Computed values

According to SevenNet-l3i5 (machine-learned potential), CSi7 (Pmm2) has a cell volume per atom of 17.7 Å^3/atom.

According to DFT-PBE, a 2D form of InBiSnTe4 has a ΔE_f of -0.25 eV per atom.

At the PET-OMat-S (machine-learned potential) level, InGa2As2Sb (I-4m2) (+3.6% shear strain between [110] and [001]) (remark: without LO-TO splitting) shows a highest phonon wavenumber at q = 0 (without LO–TO splitting) of 227 cm^-1.

At the DFT-PBEsol level, Co8WTi3 (R3m) shows a ΔE_f of -0.25 eV per atom.

According to DFT-HSE06, HfPbO2S (P4/mmm) has a calculated E_g of 2.12 eV.

According to DFT-PBE, GaTlSTe (Pm) has a ΔE_f of -0.23 eV per atom.

At the DFT-PBE level, Y2GeSiO7 (Pm) (+2% biaxial strain in the (001) plane) shows a unit cell dimension a of 5.314 Å, a cell length b of 8.321 Å, a unit-cell parameter c of 7.410 Å, a ρ_calc of 4.202 g cm⁻³, a mean nearest-neighbour (NN) spacing of 1.788 Å and a shortest bond length from Y to its first coordination sphere of 2.199 Å.

At the DFT (LDA) level, NiPd (R-3m) shows a cell volume per atom of 12.4 Å^3/atom.